According to DFT-r2SCAN, pyrite platinum diphosphide ((001) plane strained biaxially by +1.5%) has a computed bandgap of 1.14 eV.
According to DFT-PBEsol, PtNiSn2 [P-3m1] has a computed bandgap of 0.00 eV.
At the HSEsol level, GeC3O8 [C2] shows a computed bandgap of 6.44 eV.
At the HSE06@PBE level, BaSrHf2O6 [Imm2] (+2.25% shear deformation between [100] and [010]) shows a computed bandgap of 5.59 eV.
According to DFT-PBE, high-temperature clinoenstatite (MgSiO3) [C2/c] (-1.5% biaxial strain in the (001) plane) has a computed bandgap of 4.69 eV. As measured, unstrained MgSiO3 (enstatite, Pbca) has a band gap of 8.8 eV (300 K, normal-incidence specular reflectance).
At the DFT-PBEsol level, Ag3In4Sb [Pm] (+1.5% shear deformation between [100] and [010]) shows a computed bandgap of 0.00 eV.
At the DFT (LDA) level, orthorhombic tridymite (SiO2) [C2221] (+2.4% uniaxial strain along [100], other dimensions held) shows a computed bandgap of 5.79 eV. Experimentally, unstrained SiO2 (quartz, P3121) has a band gap of 9.0 eV (approximate).
At the DFT-r2SCAN level, AlGaNAs [Cm] shows a computed bandgap of 0.00 eV.
At the DFT-r2SCAN level, Pb2ScTaS6 [C2/m] shows a computed bandgap of 0.91 eV.
According to DFT-PBEsol, WMoO6 [P21] (-3% biaxial strain in the (001) plane) has a computed bandgap of 1.01 eV.
According to optB86b-vdW, MgTaNbO6 [P-421m] (-1.6% [001] uniaxial strain) has a computed bandgap of 2.43 eV.
According to DFT-r2SCAN, CdZnTe2 [P3m1] has a computed bandgap of 1.25 eV.